Computed values

tetragonal ordered W<sub>0.5</sub>Mo<sub>0.5</sub>O<sub>3</sub> (#123), P4/mmm ordering, 33% unlike pairs
functional: r²SCAN
energy relative to the Fm-3m order: -0.956 meV/atom

tetragonal strontium titanium manganese oxide (Sr<sub>2</sub>TiMnO<sub>6</sub>) (#123), P4/mmm ordering, 33% unlike pairs
functional: MACE-MPA-0 (machine-learned potential)
energy relative to the Fm-3m order: 10.07 meV/atom